Calculated properties

* hexagonal Lu1 Ni1 Pb1 [P-62m, No. 189]: r2SCAN (remark: metallic, and in good metals electrons carry most of the heat) bulk-to-shear modulus ratio 1.99, speed of sound (longitudinal) 3.64 km/s, transverse elastic wave velocity vt 1.99 km/s, average elastic wave velocity vm 2.22 km/s, Debye temperature 245 K, minimum lattice thermal conductivity 0.58 W/(m K)
* orthorhombic Mn1 Si2 Ta1 [Immm, No. 71]: r2SCAN (remark: metallic, and in good metals electrons carry most of the heat) bulk-to-shear modulus ratio 1.50, speed of sound (longitudinal) 6.37 km/s, transverse elastic wave velocity vt 3.78 km/s, average elastic wave velocity vm 4.19 km/s, Debye temperature 526 K, minimum lattice thermal conductivity 1.4 W/(m K)
* Pd5Cu5B2 [F-43m]: r2SCAN (remark: metallic, and in good metals electrons carry most of the heat) bulk-to-shear modulus ratio 3.12, speed of sound (longitudinal) 5.20 km/s, transverse elastic wave velocity vt 2.46 km/s, average elastic wave velocity vm 2.77 km/s, Debye temperature 359 K, minimum lattice thermal conductivity 1.1 W/(m K)
* hexagonal Nb1 Ru3 [P6_3/mmc, No. 194]: r2SCAN (remark: metallic, and in good metals electrons carry most of the heat) bulk-to-shear modulus ratio 3.10, speed of sound (longitudinal) 6.02 km/s, transverse elastic wave velocity vt 2.86 km/s, average elastic wave velocity vm 3.21 km/s, Debye temperature 392 K, minimum lattice thermal conductivity 1.1 W/(m K)
* triclinic C16H26Cu2N4O12 [P-1, No. 2]: r²SCAN+rVV10 bulk-to-shear modulus ratio 2.07, speed of sound (longitudinal) 4.20 km/s, transverse elastic wave velocity vt 2.27 km/s, average elastic wave velocity vm 2.54 km/s, Debye temperature 365 K, minimum lattice thermal conductivity 1.1 W/(m K)
* tetragonal Ag2 Ca5 Ga1 [I4/mcm, No. 140]: r2SCAN (remark: metallic, and in good metals electrons carry most of the heat) bulk-to-shear modulus ratio 2.19, speed of sound (longitudinal) 3.93 km/s, transverse elastic wave velocity vt 2.10 km/s, average elastic wave velocity vm 2.34 km/s, Debye temperature 226 K, minimum lattice thermal conductivity 0.48 W/(m K)
* tetragonal Ba1 Ca2 In1 Rh1 [P4/mmm, No. 123]: r2SCAN (remark: metallic, and in good metals electrons carry most of the heat) bulk-to-shear modulus ratio 1.89, speed of sound (longitudinal) 3.79 km/s, transverse elastic wave velocity vt 2.11 km/s, average elastic wave velocity vm 2.35 km/s, Debye temperature 220 K, minimum lattice thermal conductivity 0.44 W/(m K)
* MgNiAl3 [Pnma]: r2SCAN (remark: metallic, and in good metals electrons carry most of the heat) bulk-to-shear modulus ratio 2.02, speed of sound (longitudinal) 6.59 km/s, transverse elastic wave velocity vt 3.59 km/s, average elastic wave velocity vm 4.01 km/s, Debye temperature 472 K, minimum lattice thermal conductivity 1.2 W/(m K)